Crystal	Case	Method	Remark	Result
bare Ge(100) p(2×2) surface with tilted dimers	-	HSE06 ΔSCF on r²SCAN+rVV10 geometries	a 3p hole stands in for the 3d one	Ge 3d5/2 core ionization energy at an interior site around 4 Å deep (from the vacuum level, calibrated to one experimental peak) 33.82 eV
bare Cu(111)	Ge atom (in Ge2H5; bonded to 3 H and Ge) of reacted Ge2H6 (split into Ge2H5 (on Cu) and H (on Cu)), coverage 1.14 per nm²	RPBE ΔSCF on r²SCAN+rVV10 geometries	its lab check passed, but had no case like this; a 3p hole stands in for the 3d one; other products may be lower	binding energy of the Ge 3d5/2 photoemission line (zero at the Fermi level, calibrated using one measured line) 29.73 eV
clean p(2×2)-reconstructed Si₀.₅Ge₀.₅(100) surface with asymmetric dimers	surface Ge atom (bonded to 3 Si, and to Al of the adsorbate; 0.3 Å below the adsorbate-free surface's top heavy atom) beside reacted AlEt3 (split into C4H10Al (on Ge) and C2H5 (on Si)), θ = 0.82 nm⁻²	HSE06 ΔSCF on r²SCAN+rVV10 geometries	its lab check passed, but had no case like this; one random arrangement of the alloy; a 3p hole stands in for the 3d one; other products may be lower	Ge 3d5/2 XPS binding energy referred to the vacuum level of the surface before adsorption and calibrated to a single measured peak 33.79 eV; Ge 3d5/2 binding energy shift relative to the substrate peak -0.15 eV
O(2×2)/Ru(0001) surface with hcp-site O at 1/4 ML coverage	Ge atom (in Cl2Ge; bonded to 2 Cl, and to O and Ru of the surface) of reacted GeCl4 (split into Cl2Ge (on O and Ru) and 2 × Cl (on Ru)), θ = 0.99 nm⁻²	RPBE ΔSCF on r²SCAN+rVV10 geometries	its lab check passed, but had no case like this; a 3p hole stands in for the 3d one; other products may be lower	binding energy of the Ge 3d5/2 photoemission line (zero at the Fermi level, calibrated using one measured line) 30.11 eV
clean NiSi(010) (Pnma setting, b the shortest axis)	Ge atom (in GeH3; bonded to 3 H, and to Si and 2 Ni of the surface) of reacted GeH4 (split into GeH3 (on Ni and Si) and H (on Si)), θ = 0.89 nm⁻²	PBEsol ΔSCF on r²SCAN+rVV10 geometries	its lab check passed, but had no case like this; the thin slab distorts; the surface is metastable, as it has a lower form; a 3p hole stands in for the 3d one; other products may be lower	binding energy of the Ge 3d5/2 photoemission line (zero at the Fermi level, calibrated using one measured line) 29.81 eV
bare rutile GeO2(110)	surface Ge atom (bonded to 5 O; 1.5 Å below the surface's top heavy atom; one of 6 alike)	PBEsol ΔSCF on r²SCAN+rVV10 geometries	its lab check passed, but had no case like this; a 3p hole stands in for the 3d one; less sure, as electrons probably drifted into a level that the hole pulls down	Ge 3d5/2 ionization potential (IP, relative to vacuum, aligned to one experimental line) 38.89 eV; Ge 3d5/2 binding energy shift relative to the substrate peak 0.65 eV
α-cristobalite SiO2(101) with 4.9 single silanols per nm²	Ge atom (in GeH2; bonded to 2 H, and to O and Si of the surface) of reacted GeH2 (turned into GeH3O (with OH from the slab, on Si)), coverage 0.61 per nm²	r²SCAN ΔSCF on r²SCAN+rVV10 geometries	its lab check passed, but had no case like this; a 3p hole stands in for the 3d one; other products may be lower	Ge 3d5/2 XPS binding energy referred to the vacuum level of the surface before adsorption and calibrated to a single measured peak 36.38 eV
gaseous digermane (Ge2H6)	Ge atom (bonded to 3 H and Ge; one of 2 alike), free gas-phase molecule	HSE06 ΔSCF on r²SCAN+rVV10 geometries	a 3p hole stands in for the 3d one	Ge 3d5/2 ionization potential (IP, relative to vacuum, aligned to one experimental line) 36.38 eV; E_B(Ge 3d5/2) − E_B(Ge 3d5/2 of Ge bonded to 4 H in gas-phase GeH₄) -0.47 eV